DFT results

formula	method	remark	reaction energy (each species adsorbed separately) [eV]
reaction HI* → H* + I* on Si-terminated TiSi(210) (axes b < c < a)	RPBE//rev-vdW-DF2	not checked against measurements	-0.94